RhPbBi [Fmmm], (131) surface; r²SCAN; work function: 4.11 eV
Nb3Ge [P42/n], (130) surface; r²SCAN; work function: 3.92 eV